DFT (PBE) run on La2SnCl2 (P-3m1, #164) finished: net moment = 0.0 μB per atom